DFT results

According to r2SCAN+SOC, V_Ta (q = 0) in ZrTi2TaGe2 (P4mm, tetragonal) (pure-element reservoirs, 24-atom supercell) has a ΔEf of 2.76 eV.
At the HSE06 level, V_Pd (q = 0) (site 3 of 5) in PtPd12Sn3 (P4/mmm, tetragonal) (simulation box of 32 atoms) shows a computed gap between the highest occupied and lowest unoccupied levels of 0.000 eV.
At the HSE03 level, the (10-10) surface plane of LaScNi2Sn2 (P-3m1, trigonal) (slab thickness = 3.8 Å) (remark: doubtful: it includes the strain energy of another functional's geometry) shows a surface energy σ of 1.52 J/m2.
According to r²SCAN, Ir4Co (R-3m, rhombohedral) (remark: without LO-TO splitting) has a top zone-centre optical mode of 272 cm^-1.
According to AM05, Pd3InAs (P1, triclinic) has a density of states within about 0.4 eV of the Fermi energy of 0.392 states/eV per atom.
According to PET-MAD-S 1.6 (machine-learned potential), the (010) surface of TaWN2 (Cmc21) (8.7 Å film) has a surface energy σ of 2.37 J/m2.
At the SCAN level, Ge_Sb (site 2 of 2) in ordered AlP0.5Sb0.5 (R3m, rhombohedral) (site fraction 1/8) (remark: doubtful) shows a total magnetization of the cell of 0.362 μB and a highest spin moment of any atom of 0.043 μB.
At the PBEsol level, Si_Al in Fe7Al (I4/mmm, tetragonal) (site fraction 1/4) shows an energy of substitution of -0.71 eV.
At the r2SCAN+D3(BJ) level, Vac_V (q = 0) (site 2 of 3) in HfV3O8 (Cm, monoclinic) (pure-element reservoirs, 36-atom supercell) (remark: doubtful: it includes the strain energy of another functional's geometry) shows a ΔEf of 4.99 eV.
At the r²SCAN level, the (100) surface plane of SrPdCuGe2 (I-4m2, tetragonal) (slab thickness = 4.3 Å) shows a surface energy σ of 0.95 J/m2.
At the PET-MAD-S 1.6 (machine-learned potential) level, Y2ScIrGa3SnGe (Pm, monoclinic) shows a G_VRH of 52.48 GPa, a VRH Young's modulus of 129.9 GPa, a maximum zone-centre vibrational frequency of the computational cell of 232.7 cm^-1, an Y2ScIrGa3Ge2–Y2ScIrGa3Sn2 mixing energy (Amm2 endmembers as reference) of 10.20 meV atom⁻¹, a Hill-averaged Poisson ratio of 0.238 and a longitudinal wave speed cL in a polycrystal of 4.491 km/s.
At the PBEsol level, Hg_In in Ca2PdIn (P4/mmm, tetragonal) (site fraction 1/8) shows an energy of substitution of -0.26 eV.
At the SOGGA11 level, ZrRuCo4 (F-43m, cubic) shows a magnetic moment of 1.05 Bohr magnetons per atom.
According to r²SCAN, S_i (q = 0) in HgIn2S4 (I4_1/amd, tetragonal) (simulation box of 28 atoms) has a total magnetization of the cell of 0.000 μB and a highest spin moment of any atom of 0.000 μB.
At the r²SCAN level, BaScCuTe3 (Cmcm, orthorhombic) shows a formation energy per atom of -1.37 eV atom⁻¹.
According to r2SCAN+rVV10, the (11-20) surface of MgY2CoO6 (R-3) (5.4 Å film) has an IP of 6.08 eV.